Computed values

Calculations on TlPuSn2Cl8 [P-1, #2] with r²SCAN+rVV10 yield a calculated band-gap energy of 1.07 eV.
Calculations on Ca2LaTaN4 [Pmn2_1, #31] with hybrid DFT (HSE06) yield a calculated band-gap energy of 3.20 eV.
Calculations on titanium tin carbide (Ti2SnC) [R-3m, #166] with hybrid DFT (HSE06) yield a calculated band-gap energy of 0.00 eV.
With GW (G0W0@r²SCAN), we obtain for InGaAl2O6 [C2/c, #15] a calculated band-gap energy of 4.54 eV.
With DFT (r2SCAN), we obtain for Cd3SeF4 [Cc, #9] a calculated band-gap energy of 2.12 eV.
With hybrid DFT (HSE06), we obtain for C4H8N10O6 [P2_1/c, #14] a calculated band-gap energy of 4.15 eV.
Calculations on Cs2TiTe3 [Cmcm, #63] with hybrid DFT (HSE06) yield a calculated band-gap energy of 1.16 eV.
Calculations on Rb2HfI5Br [I4mm, #107] with hybrid DFT (HSE06) yield a calculated band-gap energy of 2.92 eV.